DFT results

formula	symmetry	case	functional	remark	result
bixbyite In2O3	-	Cr(In), q = 0, S = 3/2, 6-fold coordinated In site with a mean O–In distance of 2.18 Å, approximate S6 symmetry	r2SCAN on HSE06 geometries	-	total spin-up minus spin-down population of the Cr atoms 2.87 electrons; total spin-up minus spin-down population of the In atoms 0.05 electrons; total spin-up minus spin-down population of the O atoms 0.08 electrons
zinc-blende BN	-	Y(B), neutral defects at 1e20 cm⁻³	r2SCAN + T-matrix and Boltzmann transport	this method missed its lab check	phonon thermal conductivity degradation (T = 300 K) 67 %; defect-induced thermal resistivity at 300 K 2.5 m K/kW
ScAl7N8	#8	C(N), ordered alloy, Wyckoff position 4b coordinated by 3 Al and 1 Sc atoms at 1.91 Å on average	DD-RSH-CAM	-	minimum C–Al interatomic distance in charge state 0 1.95 Å; off-center displacement of C (charge state 0) 0.08 Å
solution-phase reaction H2O2 + SiH2(OH)(SnH3) → H2O + SiH2(OH)(OSnH3) (solvent: water)	-	purely implicit solvation in pure water, undissociated molecules at 1 M	ωB97M-V/SMD//B3LYP-D4	checked against only a few measurements	ΔG_rxn at 25 °C -458.2 kJ mol⁻¹; reaction electronic energy -473.8 kJ mol⁻¹
InGaZnO4 in the amorphous state	-	O atom (bonded to 1 In and 2 Ga; 3.13 Å from the defect) at interstitial H (charge +1; as a hydroxyl; nearest metals Ga at 2.4 Å, Zn at 2.5 Å, In at 2.7 Å, Ga at 2.8 Å and In at 3.1 Å)	LAK on r2SCAN geometries	such values missed their lab check; a learned potential made the glass	nuclear quadrupole coupling constant C_Q of ¹⁷O 3.72 MHz
reaction NH* + O* → OH* + N* on Mo/Si-terminated tetragonal MoSi2(110)	-	-	r2SCAN+rVV10//rev-vdW-DF2	the same calculation in rev-vdW-DF2 missed its lab check	transition-state energy relative to the separately adsorbed reactants 1.19 eV
BaPtCd2	#63	r²SCAN geometry, a < c < b setting	LAK + Boltzmann transport with a constant mean free path	the same calculation in r2SCAN missed its lab check; so anisotropic that a polycrystal's value can lie far from the mean	apparent carrier conc. n_Hall at 295 K (from magnitude of avg. RH) 4.20 ×10²² cm⁻³; 295 K Hall mobility per nm of MFP 0.756 cm² V⁻¹ s⁻¹
free-standing (001) slab of polar orthorhombic (Pca21) Hf0.5Zr0.5O2 with 6 cation layers	-	polar axis c, Hf and Zr in alternate planes, at -1.5% biaxial strain, with 1 × (OH⁻ added on the positive face and H⁺ added on the negative face) per 26 Å² cell	r2SCAN on r2SCAN+rVV10 geometries	not checked against measurements	surface energy (mean of both faces, relative to the equally strained crystal and free H2O at 0 K) 1.29 J/m^2; energy relative to the bulk monoclinic (P21/c) phase without strain and free H2O at 0 K 429.9 meV per cation; parent-crystal energy at the film's strain, referenced to the bulk monoclinic P21/c phase at zero strain 85.7 meV per cation
PH3 adsorbed on amorphous SiO2 with 4.1 OH per nm²	-	coverage 0.69 per nm², intact	r2SCAN+rVV10	one small patch, and a learned potential made the glass; the surface is metastable, as it has a lower form	deformation energy of the surface 0.02 eV; molecular deformation energy on adsorption 0.02 eV; interaction energy between the distorted adsorbate and distorted surface -0.52 eV; ΔEc,nl on adsorption (nonlocal dispersion term) -0.15 eV; ΔZPE of adsorption 0.06 eV; largest harmonic wavenumber of the adsorbed species 2464 cm⁻¹
N_O defect in a-In-Zn-O (In/Zn = 1/2)	-	4-fold O site, pre-defect distances 1.95/1.98 Å to Zn and 2.17/2.28 Å to In	HSE06 (relaxed in HSE06)	a learned potential made the glass; not checked against measurements, and a related check on crystals missed; one site in one model	correlation energy U 0.44 eV
polar orthorhombic HfO2 (space group 29) with a cation-site Ce fraction of 6.25%	-	(001) film, +2% biaxial strain, Hf30Ce2O64 SQS cell, homogeneous polarization switching via the tetragonal phase	r2SCAN+rVV10	not checked against measurements; the tetragonal structure is no minimum here, so the path may pass by others	reaction energy of polarization switching, E_final − E_initial, without dopant rearrangement 3.3 meV per formula unit; switched charge density along c divided by two (Ps) 44.5 μC/cm²
t-phase Hf0.5Zr0.5O2 (space group P42/nmc) with 12.5 cation% Ga and 12.5 cation% Ta	-	relaxed lattice parameters and positions (zero stress), one Hf12Zr12Ga4Ta4O64 SQS, no configurational averaging	r2SCAN+rVV10	not checked against measurements	calculated band gap (counting any defect levels) 4.15 eV
gas-phase reaction Rh(EtCp)(cod) → Rh(CH3)(cod) + cyclo[C(CH2)CHCHCHCH]	-	cod: 1,5-cyclooctadiene	transition-state theory on CCSD(T)//PBE0-D3(BJ) with Lindemann falloff	the same calculation in ωB97M-V missed its lab check on main-group rates; the saddle lies below the separated products; a bond opens before this saddle, over an unknown barrier	log10 of an upper bound on the rate constant in s⁻¹ at 300 °C, in 100 Pa of N2 -12.3
AlH2(CH2CHCH2) adsorbed on Al/Rh-terminated RhAl(110)	-	-	detailed balance with unit sticking on RPBE//rev-vdW-DF2	the same calculation in rev-vdW-DF2 missed its lab check on binding energies	log10 of the rate constant for desorption in s⁻¹ at 200 °C -8.8; log10 of the rate constant for desorption in s⁻¹ at 300 °C -4.5; log10 of the rate constant for desorption in s⁻¹ at 400 °C -1.4
Ru	#194	freestanding (10-10) thin film (t = 1.41 nm), conduction along [1-210] at 300 K, 12 layers of atoms, each face ending in Ru and cut 0.78 Å above the layer beneath	DFT-r2SCAN	not checked against measurements; magnetic here, unlike the bulk, perhaps spuriously; functionals differ widely on its moments	ballistic conductance per unit width for a Fermi level shift of -0.2 eV 23.1 G₀/nm; ballistic conductance per unit width for a Fermi level shift of -0.1 eV 24.1 G₀/nm; ballistic conductance per unit width for a Fermi level shift of +0.1 eV 24.3 G₀/nm; ballistic conductance per unit width for a Fermi level shift of +0.2 eV 24.8 G₀/nm
W substituting for Sc at the Σ5 (310)[001] symmetric tilt grain boundary in L1_2-Al3Sc	-	solute at its minimum-energy site, area per solute 1.06 nm²	DFT-r2SCAN	-	shortest W-Al distance from the solute 2.72 Å; shortest W-Sc distance from the solute 3.50 Å; Bader charge of solute W -2.93 e; W solute Voronoi volume 16.2 Å³
gas-phase dissociative ionization e⁻ + nPrNH2 → CH3CH2CHNH2 + H⁺ + 2 e⁻	-	parent molecule: propylamine	B2GP-PLYP-D3(BJ)//ωB97X-D3(BJ)	this method's mean absolute error is over its lab check's limit	thermodynamic energy threshold E_thr at 0 K 17.35 eV
Br–H bond cleavage in adsorbed HBr, leaving Br* and H*, on Mo3Si(110) with Si termination	-	-	r2SCAN+rVV10//rev-vdW-DF2	the same calculation in rev-vdW-DF2 missed its lab check	activation energy from the adsorbed reactant 0.06 eV; transition-state energy referenced to the vapour-phase reactant -0.34 eV
H-atom loss on electron ionization of gaseous LuH2 (products: LuH⁺ + H + 2 e⁻)	-	-	CCSD(T)//ωB97X-D3(BJ)	not checked against measurements	thermodynamic energy threshold E_thr at 0 K 8.89 eV
gas-phase protolysis Pt(MeCp)(CH3)3 + N2H4 → Pt(NH2NH)(MeCp)(CH3)2 + CH4	-	-	ωB97M-V//ωB97X-D3(BJ)	this method missed its lab check on activation energies	298 K activation enthalpy for the singlet channel measured from the separated-reactant asymptote 178.2 kJ mol⁻¹
stepped Si(001)-(2×1) with rebonded SB steps, H-terminated except at the reaction site	-	reaction PH3(g) → PH2* + H* (dissociative adsorption) at the two atoms of the upper terrace's last dimer (bare Si and bare Si), 4.73 nm² supercell	HSE06-D3(BJ)//r2SCAN+rVV10	not checked against measurements	binding energy before reaction (negative if bound) -1.03 eV; reaction energy relative to the separated reactants -2.40 eV
4H-SiC	P63mc	vacancy of C next to a vacancy of C, 4H polytype, charge +1, spin 1/2, on the hexagonal site of C and the quasi-cubic site of C, about Cs symmetry, nucleus: C with 4 Si at 1.87 to 2.03 Å, 3.43 Å from the atom with the most spin, mean of 2 alike	r2SCAN on HSE06 geometries	-	spin-up minus spin-down electron count in the atom's Voronoi cell 0.047 electrons
Ta,N-codoped polar orthorhombic HfO2 (Pca2₁) with Ta on 12.5% of cation sites and N on 6.25% of anion sites	-	zero stress, single Hf28Ta4O60N4 SQS, single domain, axis 1 ∥ long axis, axis 3 ∥ P (fluorite reference)	DFT-PBEsol	not checked against measurements	piezoelectric coefficient d33 -1.2 pm/V; piezoelectric coefficient d31 -3.3 pm/V; piezoelectric coefficient d32 -1.9 pm/V; piezoelectric coefficient d15 -3.4 pm/V; piezoelectric coefficient d24 8.0 pm/V; effective piezoelectric coefficient d33,f of a clamped film along c -2.80 pm/V
amorphous HfO2 film surface with an areal OH density of 6.7/nm²	-	reaction O-H* + Hf(NMe2)4 → O-Hf(NMe2)3* + HNMe2 (Hf(NMe2)4 = tetrakis(dimethylamido)hafnium) at a full inhibitor layer of pyrrole (bound by pyrrole + OH* → C4H4N* + H2O; 3.3 per nm²), supercell area 1.19 nm², p_gas = 10 Pa	transition-state theory on HSE06-D3(BJ)//r2SCAN+rVV10	not checked against measurements; an unconfirmed saddle; one patch of a glass that a learned potential made; with estimated vibrations	Arrhenius activation energy Ea with the adsorbed state as initial state, T = 250 °C 1.05 eV; log10 of the first-order rate constant for reaction of the adsorbed species, in s⁻¹, at 250 °C -2.4; log10 of the rate constant of the reverse reaction in s⁻¹ at 250 °C 10.8; base-10 logarithm of the reactive sticking coefficient, 250 °C -12.0